Calculated properties

Compound; System; Theory; Remark; Result
In-Ga-Zn oxide (amorphous, 4:2:3 metal atomic ratio); "O atom (bonded to 4 In; 3.91 Å from the defect) at interstitial H (charge +1; as a hydroxyl; nearest metals Zn at 2.5 Å, Zn at 2.7 Å, Zn at 2.8 Å, In at 2.9 Å and Ga at 3.6 Å)"; r2SCAN; "not checked against measurements; a learned potential made the glass; without the cell's charged background, about 0.2 eV higher per unit of positive charge; with the core hole its sign may differ"; "initial-state oxygen 1s core-electron binding energy minus its mean value in the film without defects 0.41 eV; O 1s binding energy shift in the initial-state approximation, relative to the same atom without the defect 0.06 eV"
InGaZnO4 with an amorphous structure; "Ga atom (bonded to 4 O; 3.19 Å from the defect) at interstitial H (charge -1; as H on metal; nearest metals Zn at 1.7 Å, Ga at 1.7 Å, Zn at 2.7 Å, Ga at 3.2 Å and Ga at 3.2 Å)"; r2SCAN; "such values missed their lab check; a learned potential made the glass; usually not the lowest form at this charge; the sign means little, as η is near 1"; "⁷¹Ga quadrupole coupling C_Q (eQV_zz/h) 10.3 MHz; η_Q 0.91"
the reaction Mo(PhEt)2* → Mo(cyclo[C(CHCH3)CHCHCHCHCH])(PhEt)* + H* on Mo(110) precovered with 4.6 H per nm²; 1.75 nm² cell, PhEt: ethylbenzene; rev-vdW-DF2; this method missed its lab check on clean surfaces' barriers; "intrinsic activation energy of the surface step, from the adsorbed reactant 0.23 eV; ΔE_TS relative to the clean surface (gas-phase reference for both) 0.10 eV"
free-standing (101) slab of tetragonal (P42/nmc) HfO2 with 6 cation layers; indexed on a 3.6 × 3.6 × 5.2 Å cell, bare, doped with 1 Ca for Hf and 1 O vacancy per 45 Å² cell, dopants in the outermost cation layer; r2SCAN+rVV10; "not checked against measurements; includes the doped film's leaving its phase"; "average effective coordination number (ECN) of calcium atoms 6.7; average Ca bond length 2.418 Å; average Bader charge of Ca 1.62 e; closest Ca-to-O-vacancy distance 4.13 Å; mean change in the vectors of bonds distant from the dopant sites 0.49 Å"
an isolated pair of neutral He and Ar atoms; lowest electronic state found, relative to the separate atoms; scalar-relativistic MP2; the same calculation in r2SCAN missed its lab check on noble gases' repulsion below 80 eV; "interaction potential at an internuclear distance of 0.6 Å 77.13 eV; interaction potential at an internuclear distance of 0.7 Å 50.20 eV; interaction potential at an internuclear distance of 0.8 Å 36.08 eV; interaction potential at an internuclear distance of 0.9 Å 27.03 eV; interaction potential at an internuclear distance of 1 Å 20.12 eV; interaction potential at an internuclear distance of 1.1 Å 14.88 eV"
gaseous Mo(iPrCp)2H2; name: dihydridobis(isopropylcyclopentadienyl)molybdenum; r2SCAN-D4//ωB97X-D3(BJ); "not checked against measurements; the ion is at best metastable"; "adiabatic electron affinity -0.32 eV; vertical detachment energy (VDE) of the anion 0.69 eV"
corundum (aluminium oxide); S_O, net spin 0 μB at charge +2 and 1 μB at charge +1; r2SCAN + one-dimensional multiphonon theory with HSE06 coupling; "one charge is never the lowest (negative U); a lower electronic state was found; one vibration describes it poorly; such values missed their lab check badly, and real capture can be far faster"; hole trapping cross-section at 300 K, direct multiphonon mechanism, trap charge +1 before capture 2.9e-21 cm²
C at the coincidence interface of Rh(111) with Ta-terminated WC-type TaN(0001); one solute atom per 1.00 nm², matched at 16:13 surface cells, rotated by 13.9°, TaN strained by 1.5% and 1.5%; PBEsol; "not checked against measurements; an idealized interface, with no sites tried inside the TaN"; E_seg at the most stable segregation site, relative to an interstitial site in bulk Rh (negative if bound) -0.71 eV
cleavage of adsorbed SiClOCH(CH2N(CH3)2)(CH3) into surface-bound 1-dimethylamino-2-propoxide and SiCl on the silicon-terminated (111) face of NiSi2; dmap: 1-dimethylamino-2-propoxide; r2SCAN+rVV10//rev-vdW-DF2; not checked against measurements; reaction energy at infinite separation of the adsorbed species -0.21 eV
interstitial O near the interface of amorphous Al2O3 on amorphous InGa3Zn2O8; 6.4 Å into the amorphous InGa3Zn2O8 from interface 2, bonded to 1 O at charge +2, bonded to 1 Ga + 2 In + 1 Zn at charge -2; HISS; "one site in one model; shallow levels aren't counted; the defect moves or rebonds away from this site"; "q(E_F = E_VBM), a-InGa3Zn2O8 2 e; stable charge state at the CBM of amorphous InGa3Zn2O8 -2 e"
the reaction Al(C2H5)Cl2* → Al(C2H5)Cl* + Cl* on Al-terminated Al3Ta(110); -; harmonic transition-state theory on r2SCAN+rVV10//rev-vdW-DF2; the same calculation in rev-vdW-DF2 missed its lab check on barriers; "log10(k_f/s⁻¹) at 200 °C 7.1; log10(k_f/s⁻¹) at 300 °C 8.2; log10(k_f/s⁻¹) at 400 °C 8.9; 300 °C reverse rate constant per site at unit coverages, log10(k/s⁻¹) 12.1; log10 γ at 300 °C, γ = reaction probability per gas-surface collision 0.0"
the gas-phase ion-pair formation e⁻ + Ge(OH)4 → Ge(OH)3⁺ + OH⁻ + e⁻; -; PBE0-D3(BJ)//ωB97X-D3(BJ); not checked against measurements; reaction threshold energy from thermochemistry at 0 K 10.43 eV